Simulation summary

VCoGe (space group Pnma, orthorhombic)
functional: r²SCAN+rVV10
density of states within about 0.4 eV of the Fermi level: 0.774 states/eV per atom

MgZn4 (space group C2/m)
functional: r²SCAN
density of states within about 0.4 eV of the Fermi level: 0.291 states/eV per atom

Co4N (space group Pm-3m), Sn substituting for Co (12-fold site), 1 in 32
functional: GGA-PBEsol
density of states within about 0.4 eV of the Fermi level: 1.187 states/eV per atom
spin polarisation near the Fermi level: -66.59 %
net spin moment of the cell: 44.75 μB
largest spin moment on one atom: 1.932 μB

PtNi6 (space group R-3)
functional: HSE
density of states within about 0.4 eV of the Fermi level: 0.265 states/eV per atom
spin polarisation near the Fermi level: -20.80 %
largest spin moment on one atom: 1.034 μB